DFT results

Ba₂PbSnO₆ (P4/mmm, #123), (001)-plane biaxial strain: -0.5% by SevenNet-l3i5 (machine-learned potential) => energy relative to the unstrained cell 0.614 meV/atom, mean in-plane stress, positive in tension -1.268 GPa
ZrSi₂O₆ (C222, #21), under 4 GPa pressure by BLYP => volume 17 Å³ per atom
TiCu (P-6m2, #187), (0001) biaxial strain, ε_∥ = -2.4%, ε_⊥ = 0 by PBEsol => density of states within about 0.2 eV of the Fermi level 0.952 states/eV per atom, mean Fermi velocity 3.219 10⁵ m/s, mean in-plane stress, positive in tension -7.418 GPa
VMo2CrN4 (P-6m2), +3.6% shear strain between [11-20] and [0001] by LDA => density of states within about 0.2 eV of the Fermi level 0.452 states/eV per atom, energy relative to the unstrained cell 10.10 meV/atom, shear stress 10.17 GPa
CdBe₂N₂ (P-3m1, #164), constrained to the MgBe₂N₂ lattice by WC => hole mass (harmonic mean over directions) 0.565 m_e
Pb₂GaNbO₆ (P4/mmm, #123), (100)-plane biaxial strain: +1% by PBEsol (remark: doubtful) => electron effective mass 0.41 electron masses
SbTaS₄ (Cm, #8), under 4.5 GPa pressure by PBE+D3(BJ) => longest distance from Ta to its first shell of neighbours 2.478 Å, change in volume -9.329 %
Ga₄B₃P₇ (Cm, #8), uniaxial strain ε = +1.5% along [001] by PBEsol => electron effective mass 0.32 electron masses
WMoSe4, sheet by PBE => electron affinity 3.8 eV
GeHfCSn (R3m, #160), under 1 GPa pressure by PBEsol => density of states within about 0.2 eV of the Fermi level 0.391 states/eV per atom, mean Fermi velocity 7.207 10⁵ m/s
pyrochlore lutetium hafnate by PBEsol => Poisson's ratio (Hill average) 0.273, longitudinal speed of sound in a polycrystal 5.624 km/s, transverse speed of sound in a polycrystal 3.144 km/s, elastic Debye temperature 448.9 K
PZT 50/50 (I4mm, #107), (100)-plane biaxial strain: +1% by PET-OMAD-S (machine-learned potential) => volume 13 Å³ per atom
Ca₂HfZrO₆ (Fm-3m, #225) by HSE06@PBE => calculated band gap 5.4 eV
Ag₂CuSn (Pmm2, #25) by SevenNet-l3i5 (machine-learned potential) (remark: without LO-TO splitting) => highest zone-center phonon 152 cm⁻¹
CuAu-ordered AlGaN₂ by HSE06@PBE => calculated smallest direct gap 4.176 eV
Ge₂SSe (P2₁/c, #14) by LDA => hole mass (harmonic mean over directions) 0.368 m_e, highest zone-centre vibration of the computed cell 286.7 cm⁻¹, energy relative to the Pm order -0.822 meV/atom